DFT results

GGA-PBEsol predicts that SSe7Sn4 in R3m has a ΔH_mix relative to SnS2 (Fd-3m) and SnSe2 (Fd-3m) of 1.976 meV atom⁻¹. GGA-PBE predicts that SSeSn in Imma (remark: doubtful: it includes the strain energy of another functional's geometry) has a ΔH_mix relative to SnS2 (Fd-3m) and SnSe2 (Fd-3m) of 1.092 meV atom⁻¹.